| formula | system | method | remark | O 1s binding energy shift in the initial-state approximation, relative to the O mean in the pristine film [eV] | initial-state O 1s core-level binding energy shift relative to the same atom in the defect-free structure [eV] |
|---|---|---|---|---|---|
| low-density a-InGaZnO₄ (ρ = 4.75 g/cm³) | O atom (bonded to 1 Ga and 2 Zn; 2.66 Å from the defect) at an O vacancy holding two H (charge 0; as two H on metals; the missing O was bonded to 1 In and 3 Zn; nearest metals Zn at 1.9 Å, In at 2.0 Å, Zn at 2.1 Å, Zn at 2.9 Å and Zn at 3.1 Å) | r²SCAN | not checked against measurements; a learned potential made the glass; with the core hole its sign may differ | -0.10 | 0.12 |